First-principles data

r2SCAN with HSE06 band edges predicts that Sc-site Mg in ScVO4 (scandium vanadate) [Cmcm, orthorhombic] has a zero-phonon line for electron capture in charge state 0 of 3.71 eV, a Franck–Condon relaxation energy on electron trapping by the 0 charge state of 1.07 eV, a mean energy of the phonons coupled to electron capture by a center of charge 0 of 84 meV, a lower bound on the electron–phonon coupling strength (Huang–Rhys S) for electron capture at defect charge 0 of 12.8, a classical ΔEb for nonradiative electron capture at charge 0 of 1.62 eV and a PL peak position for radiative electron capture by the 0 charge state of 2.64 eV.